* Co-Pt-Ni compound Co$_{5}$PtNi$_{2}$ (space group I4/mmm, no. 139): DFT-LDA (remark: doubtful: it includes the strain energy of another functional's geometry) enthalpy of mixing ΔH$_{mix}$ from the Pm-3m end members Co$_{3}$Ni and Pt$_{3}$Ni 7.24 meV per atom
* Co-Pt-Ni compound Co$_{3}$Pt$_{3}$Ni$_{2}$ (space group Fmmm, no. 69): EAM (force field) (remark: doubtful: the cell and its end members may not have kept one structure) enthalpy of mixing ΔH$_{mix}$ from the Pm-3m end members Co$_{3}$Ni and Pt$_{3}$Ni -96.08 meV per atom